Calculated properties

AlN [P6_3mc], interstitial H at the threading screw (c-type) dislocation, Burgers vector b = [0001], ξ ∥ [0001], most stable core structure found, defect spacing of 10.0 Å along the dislocation line; DFT-r2SCAN; shortest bond length of H at the dislocation core in the +1 charge state: 1.02 Å; Löwdin atomic charge of H at the dislocation core (defect charge state +1): 0.28 e; core-centre distance of the minimum-energy site, charge +1: 1.6 Å; Voronoi excess volume, before segregation, of its most favourable core site at charge +1: 9.7 %